Simulation summary

When C14 Be2W (P63/mmc, #194) is calculated with HISS, the density of states within about 0.4 eV of the Fermi level is 0.161 states/eV per atom.
We ran MACE-MPA-0 (machine-learned potential) on a (100) slab of Fe3PtNi2 (Cmmm, #65) (3.6 Å film) and found that its surface energy is 2.03 J/m².